DFT results

crystal & space group & case & experiment & functional & result \\
\hline
Ba$_{2}$Ag$_{2}$WTe$_{5}$ & P1 & - & - & DFT-r2SCAN & volumetric mass density 6.92 g/cm^3; energy above the lowest-energy combination of other phases 59 meV/atom; energy of cohesion 3.78 eV atom⁻¹; electronic DOS g(E$_{F}$) 0.08 per eV per atom \\
MnOF & Pmmn & - & - & r²SCAN+rVV10 & volumetric mass density 4.60 g/cm^3; energy above the lowest-energy combination of other phases 106 meV/atom; energy of cohesion 4.79 eV atom⁻¹ \\
MgGe(BO$_{3}$)$_{2}$ & R$\bar{3}$ & - & - & DFT-r2SCAN & volumetric mass density 4.10 g/cm^3; energy above the lowest-energy combination of other phases -3 meV/atom; energy of cohesion 5.98 eV atom⁻¹ \\
ZrFe$_{5}$Ge & P4/nmm & - & - & DFT-r2SCAN & volumetric mass density 7.53 g/cm^3; energy above the lowest-energy combination of other phases 52 meV/atom; energy of cohesion 4.91 eV atom⁻¹; electronic DOS g(E$_{F}$) 0.69 per eV per atom \\
FeB$_{2}$ & Pmmn & - & - & DFT-r2SCAN & volumetric mass density 5.65 g/cm^3; energy above the lowest-energy combination of other phases 65 meV/atom; energy of cohesion 5.79 eV atom⁻¹; electronic DOS g(E$_{F}$) 0.18 per eV per atom \\
Bi$_{4}$As$_{2}$S$_{3}$ & C2/m & - & - & r²SCAN+rVV10 & volumetric mass density 7.34 g/cm^3; energy above the lowest-energy combination of other phases 40 meV/atom; energy of cohesion 3.07 eV atom⁻¹ \\
SiSb & P6$_{3}$/mmc & nonmagnetic calculation & - & DFT-r2SCAN & volumetric mass density 4.16 g/cm^3; energy of cohesion 3.49 eV atom⁻¹ \\
AgNOF4 & P21/m & - & - & DFT-r2SCAN & volumetric mass density 3.63 g/cm^3; energy above the lowest-energy combination of other phases 25 meV/atom; energy of cohesion 2.88 eV atom⁻¹ \\
La$_{3}$Fe$_{4}$Sn$_{13}$ & Pm$\bar{3}$n & - & - & DFT-r2SCAN & volumetric mass density 7.69 g/cm^3; energy above the lowest-energy combination of other phases 128 meV/atom; energy of cohesion 3.85 eV atom⁻¹; electronic DOS g(E$_{F}$) 0.44 per eV per atom \\
CrNb9O7 & P4/mmm & - & - & r²SCANh & volumetric mass density 7.57 g/cm^3; energy above the lowest-energy combination of other phases 43 meV/atom \\
ZnInTe & Cm & - & - & r²SCAN+rVV10 & volumetric mass density 5.99 g/cm^3; energy above the lowest-energy combination of other phases 81 meV/atom; energy of cohesion 2.55 eV atom⁻¹; electronic DOS g(E$_{F}$) 0.16 per eV per atom \\
CrFe$_{7}$Be$_{15}$Si & R3m & - & - & DFT-r2SCAN & volumetric mass density 4.70 g/cm^3; energy above the lowest-energy combination of other phases 36 meV/atom; energy of cohesion 4.28 eV atom⁻¹; electronic DOS g(E$_{F}$) 0.30 per eV per atom \\
V$_{3}$Se$_{5}$ & P$\bar{1}$ & - & - & r²SCAN+rVV10 & volumetric mass density 5.68 g/cm^3; energy above the lowest-energy combination of other phases 11 meV/atom; energy of cohesion 4.49 eV atom⁻¹; electronic DOS g(E$_{F}$) 0.15 per eV per atom \\
Zn2Ga2O5 & Cmc21 & - & - & DFT-r2SCAN & volumetric mass density 6.18 g/cm^3; energy above the lowest-energy combination of other phases 47 meV/atom; energy of cohesion 4.42 eV atom⁻¹ \\
YBiO & I4/mmm & - & - & r²SCAN+rVV10 & volumetric mass density 8.06 g/cm^3; energy above the lowest-energy combination of other phases 253 meV/atom; energy of cohesion 5.48 eV atom⁻¹; electronic DOS g(E$_{F}$) 0.31 per eV per atom \\
V & P4$_{1}$32 & nonmagnetic calculation & V (Im-3m): density = 6.1 g/cm³ (at STP), cohesive energy = 5.28 eV per atom (heat of sublimation) & DFT-r2SCAN & volumetric mass density 6.18 g/cm^3; energy of cohesion 4.51 eV atom⁻¹; electronic DOS g(E$_{F}$) 1.166 per eV per atom \\
TbVO$_{4}$ & I4$_{1}$/a & nonmagnetic calculation & - & DFT-r2SCAN & volumetric mass density 6.37 g/cm^3 \\
LaPtSi & I4$_{1}$md & - & - & r²SCAN+rVV10 & volumetric mass density 9.11 g/cm^3; energy above the lowest-energy combination of other phases -57 meV/atom; energy of cohesion 6.29 eV atom⁻¹; electronic DOS g(E$_{F}$) 0.62 per eV per atom \\
Ru$_{3}$Te$_{5}$ & Pmn2$_{1}$ & - & - & r²SCAN+rVV10 & volumetric mass density 8.81 g/cm^3; energy above the lowest-energy combination of other phases 89 meV/atom; energy of cohesion 4.37 eV atom⁻¹; electronic DOS g(E$_{F}$) 0.22 per eV per atom \\
Sc$_{3}$In$_{2}$N$_{5}$ & Cmmm & - & - & DFT-r2SCAN & volumetric mass density 5.77 g/cm^3; energy above the lowest-energy combination of other phases 145 meV/atom; energy of cohesion 5.29 eV atom⁻¹ \\
Mn$_{3}$CoRu$_{4}$ & P$\bar{3}$m1 & - & - & DFT-r2SCAN & volumetric mass density 9.84 g/cm^3; energy above the lowest-energy combination of other phases 165 meV/atom; energy of cohesion 4.90 eV atom⁻¹; electronic DOS g(E$_{F}$) 0.87 per eV per atom \\
SrVO3F & P21/c & - & - & DFT-r2SCAN & volumetric mass density 4.24 g/cm^3; energy above the lowest-energy combination of other phases 83 meV/atom; energy of cohesion 5.74 eV atom⁻¹ \\
Ge$_{3}$Se$_{4}$ & P$\bar{1}$ & - & - & r²SCAN+rVV10 & volumetric mass density 4.55 g/cm^3; energy above the lowest-energy combination of other phases 9 meV/atom; energy of cohesion 3.54 eV atom⁻¹ \\
MnPdPt & Pnma & - & - & DFT-r2SCAN & volumetric mass density 13.28 g/cm^3; energy above the lowest-energy combination of other phases -3 meV/atom; energy of cohesion 4.87 eV atom⁻¹; electronic DOS g(E$_{F}$) 0.40 per eV per atom \\